DFT results

Crystal  Space group  Case  Method  Remark  Calculated VBM–CBM gap [eV]  experimental value
alpha-As2Te3  C2/m  +1.5% shear strain between [001] and [010]  HSE06+D3(BJ)  -  0.75  unstrained As2Te3 (C2/m): band gap 1.0 eV (298 K)
K$_{4}$BeAsP  No. 160  -  DFT-PBEsol  -  1.04  -
Cu$_{2}$InBSe$_{4}$  No. 40  -  hybrid DFT (HSE06)  -  0.37  -
RbK₂Cu₃P₂  R3̄m  +1.5% [112̄0] uniaxial strain  r2SCAN+rVV10  -  1.36  -
Zr$_{3}$AlN  No. 63  +1% uniaxial strain along [010]  DFT (LDA)  -  0.00  -
B$_{4}$P$_{3}$Bi  No. 121  -  SOGGA11  -  0.39  -
beta-lead monoxide  -  +3.6% biaxial strain in the (100) plane, other dimensions held  DD-RSH-CAM  -  3.40  unstrained PbO (massicot (β), Pbcm): band gap 2.8 eV (approximate value)
Pd$_{3}$Pb$_{4}$  No. 166  -  DFT-PBEsol  -  0.00  -
LiSb3O4Cl2  Amm2  -  B1WC  -  2.97  -
PdCu$_{6}$Al$_{7}$  No. 10  -  hybrid DFT (HSE06)  -  0.00  -
cinnabar CdTe  P3121  +4.5% shear strain between [11-20] and [1-100]  v2-sregTM  -  0.61  unstrained CdTe (phase not stated): band gap 1.5 eV (bulk crystal)
CdMg$_{2}$ZnS$_{4}$  No. 156  P3m1 order with 30% unlike pairs  hybrid DFT (HSE06)  -  3.01  -
Ru$_{2}$CuAl$_{6}$  No. 12  -  DFT (LDA)  -  0.00  -
C7H5Br2NO2  P-1  at 3 GPa  optB88-vdW  -  2.48  -
MnVSe$_{3}$  No. 11  +2.25% biaxial strain in the (001) plane  PBEsol+DMFT  -  0.00  -
MnGa2Al6  P-6  -  HISS  -  0.00  -
N$_{2}$SeS$_{2}$O$_{2}$  No. 15  -  CAM-B3LYP  -  5.14  -
Y$_{2}$SnTe$_{4}$  No. 8  -  revM06  -  2.45  -
TiPd$_{2}$  No. 139  -3% uniaxial strain along [100]  hybrid DFT (HSE06)  -  0.00  -
NaBaVF$_{6}$  No. 149  -1% biaxial strain in the (0001) plane  hybrid DFT (HSE06)  -  3.72  -
Y$_{2}$Al$_{3}$Si$_{2}$  No. 12  -3.6% biaxial strain in the (100) plane  hybrid DFT (HSE06)  -  0.00  -
HfZrTi$_{2}$Se$_{8}$  -  free-standing 2D crystal, +1% uniaxial strain in its plane, at right angles to a shortest lattice vector  GW (G0W0 from r2SCAN)  -  1.00  -
CaTiH$_{5}$  No. 74  -  HISS  doubtful  2.19  -
rhombohedral BFO  -  +3.6% shear strain between [1-100] and [11-20]  hybrid DFT (HSE06)  -  3.48  -
Ca$_{2}$Ti$_{2}$As$_{2}$OCl$_{2}$  No. 139  -  hybrid DFT (HSE06)  -  0.00  -
ScBiS$_{3}$  No. 161  -1% biaxial strain in the (0001) plane  B3LYP  -  2.77  -
SeO$_{2}$Br$_{2}$  No. 123  -  hybrid DFT (HSE06)  -  0.00  -
ZrRuSi  P4/nmm  -  DFT (r2SCAN)  -  0.00  ZrRuSi (Fe2P type, P-62m): band gap 0 eV (a metal, no gap)
WS2  -  sheet, +1% biaxial strain in its plane  GLLB-SC  -  2.09  -
CdMnSe$_{2}$  No. 8  +1.6% biaxial strain in the (001) plane  DFT (r2SCAN)  -  1.33  -
L10 NiFe  No. 123  +1.12% shear strain between [100] and [001]  DFT (r2SCAN)  -  0.00  -
Sb$_{2}$B$_{2}$P$_{3}$As  No. 156  -  DFT (LDA)  -  0.00  -